Calculated properties

amorphous mixed oxide of indium, gallium and zinc in the atomic proportions 3:2:1, O atom (bonded to 2 In, 1 Ga and 1 Zn; 2.70 Å from the defect) at an O vacancy holding two H (charge +2; as one H on metal and a hydroxyl; the missing O was bonded to 2 In and 1 Zn; nearest metals In at 1.9 Å, Zn at 2.3 Å, In at 2.6 Å, Ga at 2.9 Å and Ga at 3.3 Å) by LAK on r2SCAN geometries (remark: such values missed their lab check; a learned potential made the glass) -> ¹⁷O NMR quadrupolar coupling parameter C_Q -3.51 MHz
amorphous InGaZnO4 of low density (5.24 g/cm³), O atom (bonded to 2 In and 1 Ga at 1.95 to 2.07 Å), defect-free, quenched sample 6 by HSE06 on r2SCAN geometries (remark: such values missed their lab check; a learned potential made the glass) -> ¹⁷O NMR quadrupolar coupling parameter C_Q 5.73 MHz
amorphous mixed oxide of indium, gallium and zinc in the atomic proportions 2:2:1, O atom (bonded to 2 In, 1 Ga and 1 Zn at 1.97 to 2.21 Å), quenched sample no. 2, free of defects by HSE06 on r2SCAN geometries (remark: such values missed their lab check; a learned potential made the glass) -> ¹⁷O NMR quadrupolar coupling parameter C_Q 1.95 MHz
amorphous mixed oxide of indium, gallium and zinc in the atomic proportions 2:1:2, O atom (bonded to 2 Ga and 1 Zn at 1.81 to 2.01 Å), quenched sample no. 1, free of defects by HSE06 on r2SCAN geometries (remark: such values missed their lab check; a learned potential made the glass) -> ¹⁷O NMR quadrupolar coupling parameter C_Q -5.06 MHz
amorphous mixed oxide of indium, gallium and zinc in the atomic proportions 4:2:3, O atom (neighbours Ga at 1.90 Å (which has 4 O), Zn at 1.96 Å (4 O), In at 2.13 Å (5 O), Zn at 2.14 Å (4 O); 2.1 Å from the defect) at an O vacancy (charge +2; the missing O was bonded to 1 Ga and 2 Zn; nearest metals Zn at 2.0 Å, Ga at 2.1 Å, Zn at 2.3 Å, In at 3.5 Å and Ga at 3.6 Å) by LAK on r2SCAN geometries (remark: such values missed their lab check; a learned potential made the glass) -> ¹⁷O NMR quadrupolar coupling parameter C_Q 1.95 MHz, EFG asymmetry parameter η 0.26
amorphous oxide of In and Zn in the atomic ratio 1:1, O atom (bonded to 2 In and 2 Zn; 3.30 Å from the defect) at interstitial H (charge -1; as H on metal; nearest metals In at 1.8 Å, Zn at 2.3 Å, Zn at 2.7 Å, Zn at 2.9 Å and Zn at 3.0 Å) by DFT (r2SCAN) (remark: such values missed their lab check; a learned potential made the glass; usually not the lowest form at this charge; includes a lasting rearrangement of the glass) -> ¹⁷O NMR quadrupolar coupling parameter C_Q -1.24 MHz, EFG asymmetry parameter η 0.08
amorphous In-Ga-Zn oxide (In:Ga:Zn = 1:3:6), O atom (bonded to 4 Zn; 2.97 Å from the defect) at interstitial H (charge +1; as a hydroxyl; nearest metals Zn at 2.4 Å, Zn at 2.5 Å, Zn at 2.5 Å, Zn at 2.6 Å and Ga at 2.8 Å) by LAK on r2SCAN geometries (remark: such values missed their lab check; a learned potential made the glass; the sign means little, as η is near 1) -> ¹⁷O NMR quadrupolar coupling parameter C_Q -2.21 MHz
amorphous mixed oxide of indium, gallium and zinc in the atomic proportions 1:3:2, O atom (bonded to 2 Ga and 1 Zn; 3.11 Å from the defect) at an O vacancy holding one H (charge -1; as H on metal; the missing O was bonded to 1 Ga and 3 Zn; nearest metals Ga at 1.6 Å, Zn at 1.6 Å, Ga at 2.0 Å, Ga at 3.2 Å and Ga at 3.3 Å) by DFT (r2SCAN) (remark: such values missed their lab check; a learned potential made the glass; it may ionize in a larger cell; metals trap two of the electrons, and in HSE06 such forms are almost never as stable as charge +1) -> ¹⁷O NMR quadrupolar coupling parameter C_Q -3.57 MHz, EFG asymmetry parameter η 0.57